First-principles data

formula  space group  theory  energy of formation [eV per atom]
Ge2C  P-1  r2SCAN  0.06
Sc2MnAlBi  Cmcm  r²SCAN+rVV10  -0.53
VPdGe<sub>2</sub>  P2<sub>1</sub>/m  r2SCAN  -0.25
CoZnB  Pnma  r2SCAN  0.03